Sc₄BiTe₃ (I4/mmm, no. 139), (100) surface | r2SCAN+rVV10 | work function: 3.27 eV
WScC₂ (R3̄m, no. 166), (101̄4) surface | r²SCAN | work function: 3.75 eV
YZrSn (P4/nmm), (001) surface | r²SCAN | work function: 2.98 eV
fcc Sm, (311) surface | r²SCAN | work function: 2.94 eV [experimental value: Sm (rhombohedral, R-3m): work function 2.7 eV]